Computed values

compound  symmetry  theory  result
CoNi8Sn2S2  I-4m2  r2SCAN meta-GGA  log moment slope with log volume 2.46; hydrostatic bulk modulus 141 GPa
SrRhF5  P21/c  r2SCAN meta-GGA  electron density of states mass 5.9 m_e; effective density of conduction states at 300 K 3.6e+20 per cm³; distance to the next conduction band 0.00 eV; hole density of states mass 31 m_e; effective density of valence states at 300 K 4.3e+21 per cm³; distance to the next valence band 0.00 eV
Cs2Pb(NO3)2Cl2  I41/amd  r2SCAN meta-GGA  field gradient Vzz (N) 0.26 ×10²¹ V/m²; field gradient's asymmetry (N) 0.03; quadrupole coupling size (N) 0.131 MHz; highest NQR line (N) 0.099 MHz; field gradient Vzz (Cl) 8.26 ×10²¹ V/m²; field gradient's asymmetry (Cl) 0.32
Zr3Rh2AuZn3  P-62m  r2SCAN meta-GGA  calculated band gap 0.00 eV
Y6PdAl  I4/mmm  r2SCAN meta-GGA  volume 28.4 Å³/atom
K2AgVSe4  Fddd  r2SCAN+rVV10  field gradient Vzz (K) 0.71 ×10²¹ V/m²; field gradient's asymmetry (K) 0.20; quadrupole coupling size (K) 1.04 MHz; highest NQR line (K) 0.524 MHz; field gradient Vzz (Ag) -4.67 ×10²¹ V/m²; field gradient's asymmetry (Ag) 0.22
Mg8Pd2Zn  Cm  r2SCAN meta-GGA  interband ε2 (3 eV) 6.2; interband ε2 (5 eV) 2.2
Ag6InBi  P-6m2  r2SCAN meta-GGA  volume 19.5 Å³/atom